Within DFT (r2SCAN), monoclinic Sr-Pt-Ga compound Sr5Pt2Ga5 in C2/m, #12 is found to have a volume of 27.8 Å3/atom.
hexagonal Pd-Cu-Zn-Ga compound Pd2CuZn3Ga3 in P-62m, #189 was studied in DFT (r2SCAN), where its main component Vzz of the EFG tensor at Pd equals -1.10 ×10²¹ V/m², its electric field gradient asymmetry η at the palladium nucleus equals 0.00, its magnitude of the Pd quadrupole coupling constant equals 17.5 MHz, its Pd NQR frequency ν_NQR (highest line) equals 5.26 MHz, its main component Vzz of the EFG tensor at Cu equals 1.76 ×10²¹ V/m² and its electric field gradient asymmetry η at the copper nucleus equals 0.00.
orthorhombic La-Ru-Pt compound La4RuPt2 in Pbam, #55 was studied in DFT (r2SCAN), where its per-atom electron population of the occupied Pt(5d) states equals 9.0 and its centre of gravity of the occupied Pt 5d states with respect to the Fermi energy equals -3.34 eV.
Within DFT (r2SCAN), hexagonal lanthanum scandium germanide (LaScGe3) in P63/mmc, #194 is found to have a main component Vzz of the EFG tensor at La of 3.76 ×10²¹ V/m², an electric field gradient asymmetry η at the lanthanum nucleus of 0.00, a magnitude of the La quadrupole coupling constant of 18.7 MHz, a La NQR frequency ν_NQR (highest line) of 4.01 MHz, a main component Vzz of the EFG tensor at Sc of 0.36 ×10²¹ V/m² and an electric field gradient asymmetry η at the scandium nucleus of 0.00.
Within DFT (r2SCAN), orthorhombic La-Y-Sc compound LaY5Sc2 in Pbam, #55 is found to have a DOS at the Fermi level of 1.02 per eV per atom.
Within DFT (r2SCAN), orthorhombic CaLaNi2Pt6B2 in Cmmm, #65 is found to have a main component Vzz of the EFG tensor at Ca of 2.25 ×10²¹ V/m², an electric field gradient asymmetry η at the calcium nucleus of 0.15, a magnitude of the Ca quadrupole coupling constant of 2.22 MHz, a Ca NQR frequency ν_NQR (highest line) of 0.475 MHz, a main component Vzz of the EFG tensor at La of 9.17 ×10²¹ V/m² and an electric field gradient asymmetry η at the lanthanum nucleus of 0.08.
tetragonal francium rubidium telluride (FrRbTe4) in P4/mmm, #123 was studied in hybrid DFT (HSE06), where its calculated band-gap energy (incl. SOC) equals 0.00 eV.
rhombohedral lutetium nickel titanium oxide (Lu2NiTiO6) in R-3, #148 was studied in r²SCAN+U, where its electron DOS mass mde equals 9.5 m_0, its effective conduction band density of states (300 K) equals 7.4e+20 per cm³, its energy of the next same-spin conduction band above the lowest conduction band equals 0.01 eV, its mh* equals 2.6 m_0, its mh* (DOS) equals 2.7 m_0 and its effective valence band density of states (300 K) equals 1.1e+20 per cm³.